Simulation summary

When orthorhombic La3SbAs (Pnma) is calculated with r²SCAN+rVV10, the size of the As NMR quadrupolar coupling CQ is 32.5 MHz and the max. NQR freq. (As) is 16.3 MHz.